DFT results

| Compound | Space group | Theory | Remark | Energy of mixing from Ti3In and Ti3Bi in the P63/mmc structure [meV/atom] |
|---|---|---|---|---|
| hexagonal Ti6InBi | P-6m2 | DFT (LDA) | doubtful: it includes the strain energy of another functional's geometry | -6.159 |